Simulation summary

## monoclinic Ba4Bi2O12ScTa (space group P2/m, #10), gap: G0W0
G0W0 from r²SCAN results
remark: may be a smaller cell's indirect gap
calculated lowest direct QP bandgap (G0W0, before subtracting the exciton binding energy): 2.10 eV

## monoclinic NNaO (space group C2/m, #12), gap: G0W0
G0W0 from r²SCAN results
calculated lowest direct QP bandgap (G0W0, before subtracting the exciton binding energy): 5.70 eV

## SrWO4 (space group I41/amd), gap: G0W0
G0W0 from r²SCAN results
calculated lowest direct QP bandgap (G0W0, before subtracting the exciton binding energy): 7.42 eV

## triclinic AlBe2F14H4InNNa2Tl3 (space group P1, #1), gap: G0W0
G0W0 from r²SCAN results
calculated lowest direct QP bandgap (G0W0, before subtracting the exciton binding energy): 7.03 eV